First-principles data

r2SCAN meta-GGA gives YbSeO₃F (P2₁/c, #14) an average Bader volume of Yb of 11.9 Å³, an average Bader volume of Se of 13.4 Å³, an average Bader volume of O of 13.6 Å³ and an average Bader volume of F of 12.5 Å³. r2SCAN meta-GGA gives Pt₃Rh₃Mo₂ (Pm, #6) an enthalpy of formation of -0.26 eV/atom.